bare Si(100) in the p(2×2) buckled-dimer reconstruction, surface Si atom (bonded to 3 Si, and to S of the adsorbate; 0.5 Å below the adsorbate-free surface's top heavy atom) beside intact adsorbed MeSH, 0.85 nm⁻² coverage / HSE06 ΔSCF on r²SCAN+rVV10 geometries (remark: its lab check passed, but had no case like this; at best metastable, as a reacted form is lower) / Si 2p3/2 core-level binding energy (CLBE, from the surface's pre-adsorption vacuum level, aligned to one measured peak) 104.96 eV / XPS chemical shift of Si 2p3/2 from the substrate component 0.67 eV